DFT results

When a Ti<sub>Ga</sub> center in β-gallium(III) oxide (space group C2/m) (octahedral Ga position, defect charge +1, N<sub>defect</sub> = 1 x 10^20 cm^-3, carrier scattering of phonons omitted) is calculated with PBEsol (partly with r2SCAN force constants) + T-matrix and Boltzmann transport (remark: the same calculation in r2SCAN missed its lab check on dopants that give free carriers; the change in the bonds probably reaches beyond the atoms calculated), the average inverse relaxation time for phonon-defect scattering at 1.5 THz (mass term only) is 0.047 ns⁻¹, the average inverse relaxation time for phonon-defect scattering at 2 THz (mass term only) is 0.18 ns⁻¹, the average inverse relaxation time for phonon-defect scattering at 3 THz (mass term only) is 0.72 ns⁻¹, the average inverse relaxation time for phonon-defect scattering at 4 THz (mass term only) is 5.7 ns⁻¹ and the average inverse relaxation time for phonon-defect scattering at 6 THz (mass term only) is 9.9 ns⁻¹. When a Ta<sub>Si</sub> center in Si (silicon) (defect density 1e20 cm-3, -1 charge state, 2 unpaired spins, electron-phonon scattering not included) is calculated with r2SCAN + T-matrix and Boltzmann transport (remark: this method missed its lab check on dopants that give free carriers; leaves out scattering by the defect's spin or reorientation), the average inverse relaxation time for phonon-defect scattering at 1 THz (mass term only) is 1.0 ns⁻¹, the average inverse relaxation time for phonon-defect scattering at 1.5 THz (mass term only) is 9.0 ns⁻¹, the average inverse relaxation time for phonon-defect scattering at 2 THz (mass term only) is 88 ns⁻¹, the average inverse relaxation time for phonon-defect scattering at 3 THz (mass term only) is 190 ns⁻¹, the average inverse relaxation time for phonon-defect scattering at 4 THz (mass term only) is 78 ns⁻¹ and the average inverse relaxation time for phonon-defect scattering at 6 THz (mass term only) is 72 ns⁻¹. When an Al<sub>B</sub> center in BN (boron nitride) (space group F-43m) (uncharged defects, concentration 1×10^20 cm^-3) is calculated with r2SCAN + T-matrix and Boltzmann transport (remark: this method missed its lab check), the average inverse relaxation time for phonon-defect scattering at 3 THz (mass term only) is 0.039 ns⁻¹, the average inverse relaxation time for phonon-defect scattering at 4 THz (mass term only) is 0.13 ns⁻¹, the average inverse relaxation time for phonon-defect scattering at 6 THz (mass term only) is 0.85 ns⁻¹, the average inverse relaxation time for phonon-defect scattering at 8 THz (mass term only) is 3.8 ns⁻¹, the average inverse relaxation time for phonon-defect scattering at 12 THz (mass term only) is 57 ns⁻¹ and the average inverse relaxation time for phonon-defect scattering at 16 THz (mass term only) is 80 ns⁻¹. When an In<sub>Ge</sub> center in rutile germania (charge -1, defect conc. 1E20 cm-3, w/o free-carrier scattering) is calculated with r2SCAN + T-matrix and Boltzmann transport (remark: this method missed its lab check on dopants that give free carriers), the average inverse relaxation time for phonon-defect scattering at 1.5 THz (mass term only) is 0.058 ns⁻¹, the average inverse relaxation time for phonon-defect scattering at 2 THz (mass term only) is 0.20 ns⁻¹, the average inverse relaxation time for phonon-defect scattering at 3 THz (mass term only) is 1.6 ns⁻¹, the average inverse relaxation time for phonon-defect scattering at 4 THz (mass term only) is 12 ns⁻¹, the average inverse relaxation time for phonon-defect scattering at 6 THz (mass term only) is 24 ns⁻¹ and the average inverse relaxation time for phonon-defect scattering at 8 THz (mass term only) is 14 ns⁻¹. When a Mo<sub>C</sub> center in 3C-silicon carbide (space group F-43m) (1E20 defects/cm3 of charge +2, Mo relaxes away from the ideal site, phonon scattering by carriers not included) is calculated with PBEsol (partly with r2SCAN force constants) + T-matrix and Boltzmann transport (remark: the same calculation in r2SCAN missed its lab check on dopants that give free carriers; from a small supercell, whose images affect the defect strongly), the average inverse relaxation time for phonon-defect scattering at 2 THz (mass term only) is 0.85 ns⁻¹, the average inverse relaxation time for phonon-defect scattering at 3 THz (mass term only) is 6.6 ns⁻¹, the average inverse relaxation time for phonon-defect scattering at 4 THz (mass term only) is 43 ns⁻¹, the average inverse relaxation time for phonon-defect scattering at 6 THz (mass term only) is 290 ns⁻¹, the average inverse relaxation time for phonon-defect scattering at 8 THz (mass term only) is 82 ns⁻¹ and the average inverse relaxation time for phonon-defect scattering at 12 THz (mass term only) is 79 ns⁻¹. When a Cd<sub>C</sub> center in diamond (carbon) (defect density 1e20 cm-3, +1 charge state, 3 unpaired spins, electron-phonon scattering not included) is calculated with HSE06 (partly with r2SCAN force constants) + T-matrix and Boltzmann transport (remark: the same calculation in r2SCAN missed its lab check on dopants that give free carriers; leaves out scattering by the defect's spin or reorientation; from a small supercell, whose images affect the defect strongly), the average inverse relaxation time for phonon-defect scattering at 4 THz (mass term only) is 4.9 ns⁻¹, the average inverse relaxation time for phonon-defect scattering at 6 THz (mass term only) is 72 ns⁻¹, the average inverse relaxation time for phonon-defect scattering at 8 THz (mass term only) is 920 ns⁻¹, the average inverse relaxation time for phonon-defect scattering at 12 THz (mass term only) is 120 ns⁻¹, the average inverse relaxation time for phonon-defect scattering at 16 THz (mass term only) is 63 ns⁻¹ and the average inverse relaxation time for phonon-defect scattering at 24 THz (mass term only) is 75 ns⁻¹. When a Mg<sub>Ga</sub> center in GaSb (gallium antimonide) (charge -1, defect conc. 1E20 cm-3, w/o free-carrier scattering) is calculated with r2SCAN + T-matrix and Boltzmann transport (remark: this method missed its lab check on dopants that give free carriers), the average inverse relaxation time for phonon-defect scattering at 0.5 THz (mass term only) is 0.0078 ns⁻¹, the average inverse relaxation time for phonon-defect scattering at 1 THz (mass term only) is 0.16 ns⁻¹, the average inverse relaxation time for phonon-defect scattering at 1.5 THz (mass term only) is 2.1 ns⁻¹, the average inverse relaxation time for phonon-defect scattering at 2 THz (mass term only) is 10 ns⁻¹ and the average inverse relaxation time for phonon-defect scattering at 3 THz (mass term only) is 1.6 ns⁻¹. When Cu on In's site in bixbyite In2O3 (space group Ia-3) (S6-symmetric In site, charge +2, no free-carrier scattering, 1e20 defects/cm³) is calculated with PBEsol (partly with r2SCAN force constants) + T-matrix and Boltzmann transport (remark: the same calculation in r2SCAN missed its lab check on dopants that give free carriers; sensitive to a small gap between the defect's levels), the average inverse relaxation time for phonon-defect scattering at 0.5 THz (mass term only) is 0.0034 ns⁻¹, the average inverse relaxation time for phonon-defect scattering at 1 THz (mass term only) is 0.052 ns⁻¹, the average inverse relaxation time for phonon-defect scattering at 1.5 THz (mass term only) is 0.27 ns⁻¹, the average inverse relaxation time for phonon-defect scattering at 2 THz (mass term only) is 0.94 ns⁻¹, the average inverse relaxation time for phonon-defect scattering at 3 THz (mass term only) is 9.4 ns⁻¹ and the average inverse relaxation time for phonon-defect scattering at 4 THz (mass term only) is 20 ns⁻¹. We ran HSE06 (partly with r2SCAN force constants) + T-matrix and Boltzmann transport on a B<sub>N</sub> center in AlN (aluminum nitride) (q = +4, B relaxed into a vacancy–B_i-like complex, phonon–electron scattering omitted, n<sub>def</sub> = 1 × 10^20 cm^-3) (remark: the same calculation in r2SCAN missed its lab check on dopants that give free carriers) and found that its average inverse relaxation time for phonon-defect scattering at 2 THz (mass term only) is 0.0016 ns⁻¹, its average inverse relaxation time for phonon-defect scattering at 3 THz (mass term only) is 0.0077 ns⁻¹, its average inverse relaxation time for phonon-defect scattering at 4 THz (mass term only) is 0.024 ns⁻¹, its average inverse relaxation time for phonon-defect scattering at 6 THz (mass term only) is 0.13 ns⁻¹, its average inverse relaxation time for phonon-defect scattering at 8 THz (mass term only) is 0.62 ns⁻¹ and its average inverse relaxation time for phonon-defect scattering at 12 THz (mass term only) is 0.40 ns⁻¹. We ran HSE06 (partly with r2SCAN force constants) + T-matrix and Boltzmann transport on a N<sub>Ge</sub> center in zincblende GeSi (ordered structure, neutral defect with 1 unpaired electron, N relaxed off-site, defect concentration 1×10²⁰ cm⁻³) (remark: the same calculation in r2SCAN missed its lab check; leaves out scattering by the defect's spin or reorientation; from a small supercell, whose images affect the defect strongly; the real, disordered material conducts heat much less well) and found that its average inverse relaxation time for phonon-defect scattering at 0.5 THz (mass term only) is 0.0060 ns⁻¹, its average inverse relaxation time for phonon-defect scattering at 1 THz (mass term only) is 0.095 ns⁻¹, its average inverse relaxation time for phonon-defect scattering at 1.5 THz (mass term only) is 0.48 ns⁻¹, its average inverse relaxation time for phonon-defect scattering at 2 THz (mass term only) is 1.6 ns⁻¹, its average inverse relaxation time for phonon-defect scattering at 3 THz (mass term only) is 13 ns⁻¹ and its average inverse relaxation time for phonon-defect scattering at 4 THz (mass term only) is 55 ns⁻¹. We ran PBEsol (partly with r2SCAN force constants) + T-matrix and Boltzmann transport on a Ge<sub>B</sub> center in cubic boron arsenide (space group F-43m) (charge +1, defect conc. 1E20 cm-3, w/o free-carrier scattering) (remark: the same calculation in r2SCAN missed its lab check on dopants that give free carriers; from a small supercell, whose images affect the defect strongly) and found that its average inverse relaxation time for phonon-defect scattering at 1.5 THz (mass term only) is 0.20 ns⁻¹, its average inverse relaxation time for phonon-defect scattering at 2 THz (mass term only) is 0.74 ns⁻¹, its average inverse relaxation time for phonon-defect scattering at 3 THz (mass term only) is 7.2 ns⁻¹, its average inverse relaxation time for phonon-defect scattering at 4 THz (mass term only) is 46 ns⁻¹, its average inverse relaxation time for phonon-defect scattering at 6 THz (mass term only) is 19 ns⁻¹ and its average inverse relaxation time for phonon-defect scattering at 8 THz (mass term only) is 12 ns⁻¹. We ran r2SCAN + T-matrix and Boltzmann transport on a Ti<sub>Sn</sub> center in cassiterite (tin dioxide) (uncharged defects, concentration 1×10^20 cm^-3) (remark: this method missed its lab check) and found that its average inverse relaxation time for phonon-defect scattering at 1.5 THz (mass term only) is 0.27 ns⁻¹, its average inverse relaxation time for phonon-defect scattering at 2 THz (mass term only) is 0.89 ns⁻¹, its average inverse relaxation time for phonon-defect scattering at 3 THz (mass term only) is 5.4 ns⁻¹, its average inverse relaxation time for phonon-defect scattering at 4 THz (mass term only) is 24 ns⁻¹, its average inverse relaxation time for phonon-defect scattering at 6 THz (mass term only) is 48 ns⁻¹ and its average inverse relaxation time for phonon-defect scattering at 8 THz (mass term only) is 39 ns⁻¹.